Computed values

Cs$_3$Li$_2$RbSb$_2$ (space group Pm, no. 6) / r²SCAN / mean distance from Cs to its 15 nearest neighbours: 4.237 Å / mean distance from Rb to its 15 nearest neighbours: 4.244 Å